Calculated properties

r2SCAN+DMFT at 600 K with a fixed double counting gives Mn10Sn3Ge3 (P-62m) (double counting: fixed, kelvin: 600) a share of the density of states projected onto magnetic ions at the poorer gap edge in dynamical mean-field theory (0 if there is no gap or a wide band sets it) of 0.00 %. RPBE predicts that the (110) surface of Ta3Al (Cmcm) has a RPBE adsorption energy of H of -0.65 eV, an adsorption energy of OH calculated with the RPBE functional of -1.48 eV and an energy of adsorption of H minus that of OH using the Hammer–Hansen–Nørskov revised PBE (RPBE) functional of 0.83 eV. r2SCAN+rVV10 gives Sr2BeO3 (Cmce) a shear modulus G of 56 GPa and a Young's modulus of 145 GPa. DFT-PBEsol predicts that tetragonal In5PdCa (P4/mmm, #123) has a magnetic moment of 0.00 μ_B/atom. DFT-r2SCAN gives orthorhombic Cr2SiB2 (Cmmm, #65) a compression modulus of 291 GPa. r2SCAN+rVV10 predicts that Li2SnSe3 (Cc) has a magnetic moment of 0.00 μ_B/atom. DFT-r2SCAN gives the (110) surface of HfTi5C4 (C2/m) an E_surf of 2.15 J/m2. r2SCAN+rVV10 predicts that rhombohedral Rh3AsSe7 (R3, #146) has a shear modulus G of 65 GPa and a Young's modulus of 161 GPa.